Simulation summary

## SiBiTe3, neutral Si-on-Bi antisite in a sheet, 30-atom cell, from the pure elements
DFT-PBEsol results
energy of formation: 1.15 eV

## RbAuS$_{2}$ (Cmcm, #63)
DFT-PBEsol results
electron effective mass: 0.60 mₑ

## Zn2NI (Pnma), Te substituting for I, 1 in 8
PBEsol+D3(BJ) results
remark: doubtful
calculated largest energy gap near the Fermi level: 0.950 eV

## BaSr$_{3}$Ir$_{2}$O$_{8}$ (Amm2, #38)
DFT-PBEsol results
remark: doubtful: the cell and its end members may not have kept one structure
ΔE$_{mix}$ vs. I4/mmm Ba$_{2}$IrO$_{4}$ and I4/mmm Sr$_{2}$IrO$_{4}$: 4.426 meV atom⁻¹

## PtCu5 (P2/m)
PET-OMAD-S (machine-learned potential) results
bulk modulus B: 168 GPa

## Ge$_{2}$Si$_{3}$C$_{5}$ (Imm2, #44), free-standing 2D crystal, thickness 1 layer
DFT-HSE06 results
calculated band-gap energy: 0.00 eV

## BaAgAuSnSe$_{4}$ (C2, #5), neutral Ag vacancy, supercell of 32 atoms
r²SCAN+rVV10 results
calculated largest energy gap near the Fermi level: 0.562 eV
calculated E$_{gap}$ (HOMO-LUMO): 0.000 eV

## Ga$_{2}$GeO$_{5}$ (Pnnm, #58), Re atom occupying a Ga lattice site (6-fold site), substitution level 1/8
DFT-HSE06 results
calculated largest energy gap near the Fermi level: 2.566 eV
calculated E$_{gap}$ (HOMO-LUMO): 0.148 eV
total magnetic moment per cell: 2 μB
largest local magnetic moment (spin contribution): 1.802 μB